TiCrO4 [Pmn21], (100) surface, 4.4 Å film; r2SCAN (remark: doubtful: it includes the strain energy of another functional's geometry); surface formation energy: 1.45 J m⁻²
orthorhombic Ag2CuSn [Pmm2]; revPBE (remark: doubtful: it includes the strain energy of another functional's geometry); formation enthalpy: 0.05 eV per atom
tetragonal RbCu4S3 [P4/mmm], Te substitutional on S (Te(S)) (8-fold site), 1/12 substitution; PBEsol; cell parameter a: 3.862 Å; unit-cell edge length c: 9.542 Å; average bond length at the dopant site (8 nearest neighbors): 2.645 Å; ΔV/V (per-atom volumes): 2.727 %
MgZnSe2, (11-20) film, ~8 Å thick ({110} of the parent cubic lattice), outermost Se replaced by Te; PBEsol; ionization potential: 5.80 eV